DFT results

r2SCAN meta-GGA gives ordered W₀.₅Mo₁.₅C (P2) an a-axis length of 4.725 angstrom, a cell length b of 6.057 angstrom and a c-axis lattice parameter of 5.207 angstrom.
DFT (PBEsol) predicts that MnFe3Co3Pt (P4mm) (remark: not the ground state) has an a-axis length of 3.571 angstrom and a c-axis lattice parameter of 7.276 angstrom.